First-principles data

In substituting for one Cu atom at a depth of 1.8 Å in Cu(100) was studied in RPBE on rescaled rev-vdW-DF2 geometries (remark: the same calculation in rev-vdW-DF2 missed its lab check on pure metals), where its substitution energy of In for Cu (In referenced to gas-phase InH3 minus 3/2 H2, Cu to solid Cu) equals -1.23 eV and its segregation energy relative to the equivalent site 5.4 Å below the surface (negative if this site is favored) equals 0.14 eV.

Mg_Al in Al3Ta(110) (Al-terminated, top-plane site) was studied in RPBE on rescaled rev-vdW-DF2 geometries (remark: the same calculation in rev-vdW-DF2 missed its lab check on pure metals), where its formation energy of substitutional Mg on the Al site (referenced to the elemental solids) equals 0.31 eV and its segregation energy relative to the equivalent site 5.3 Å below the surface (negative if this site is favored) equals -0.66 eV.